r2SCAN meta-GGA predicts that LaTiS₃ (Pnma) has a largest atomic moment of 0.68 μB, a magnetisation of 0.00 T and a lead of parallel spins over the best other order of -13 meV per magnetic atom.
r2SCAN+U gives MnAuAlO₄ (P2/c) (remark: the magnetic order is undecided) a largest atomic moment of 2.69 μB, a magnetisation of 0.41 T and a lead of parallel spins over the best other order of 0.0 meV per magnetic atom.